First-principles data

- KI in Fm-3m, -0.5% uniaxial strain along [110]: HSE06@PBE calculated smallest direct gap 4.902 eV [observed: unstrained KI (Fm-3m): band gap 6.3 eV]
- Co₂Si₂O₇ in C2/c, #15: r²SCAN magnetic moment per atom 0.00 μ_B/atom
- AlInO₃ in Pm3̄m, #221, at a pressure of 2 GPa: SevenNet-0 (machine-learned potential) volume 10.1 Å^3/atom
- BaCsSb₄ in Pm, #6, ε_biax = +1% in the (100) plane, all other strains zero: revPBE+D3(BJ) electronic DOS in a window of about ±0.2 eV centered on the Fermi energy 0.289 states/eV per atom, E_strained − E_unstrained 1.168 meV/atom, average in-plane normal stress (+ tensile, − compressive) 0.473 GPa